Simulation summary

- Ir(111) (clean surface), I atom (bonded to Hf, and to Ir of the surface; one of 3 alike) of intact adsorbed HfI4, adsorption density 0.98 nm⁻²: PBEsol ΔSCF on r2SCAN+rVV10 geometries (remark: its lab check passed, but had no case like this; partly dissociated, with a bond stretched by over 18%; at best metastable, as a reacted form is lower) I 3d5/2 core-electron binding energy (CEBE) from E_F on a scale anchored to one measured line 619.61 eV
- bare α-Al2O3 (0001) substrate, I atom (in HfI3; bonded to Hf, and to Al of the surface; one of 3 alike) of reacted HfI4 (split into HfI3 (on Al and O) and I (on Al)), adsorption density 0.73 nm⁻²: r2SCAN ΔSCF on r2SCAN+rVV10 geometries (remark: its lab check passed, but had no case like this; other products may be lower) I 3d5/2 core-level binding energy (CLBE, from the surface's pre-adsorption vacuum level, aligned to one measured peak) 625.67 eV
- clean NiAl(110), I atom (in I3Ti; bonded to Ti, and to Ni of the surface) of reacted TiI4 (split into I3Ti (on Ni) and I (on Al and Ni)), adsorption density 1.08 nm⁻²: RPBE ΔSCF on r2SCAN+rVV10 geometries (remark: its lab check passed, but had no case like this; other products may be lower) I 3d5/2 core-electron binding energy (CEBE) from E_F on a scale anchored to one measured line 619.81 eV
- hydroxylated monoclinic HfO2(-111), with 2.3 terminal OH and 2.3 bridging OH per nm², I atom (bonded to Hf, and to Hf of the surface; one of 3 alike) of intact adsorbed HfI4, coverage 0.76 per nm²: HSE06 ΔSCF on r2SCAN+rVV10 geometries (remark: its lab check passed, but had no case like this; at best metastable, as a reacted form is lower; a bond of the surface opens) I 3d5/2 core-level binding energy (CLBE, from the surface's pre-adsorption vacuum level, aligned to one measured peak) 624.78 eV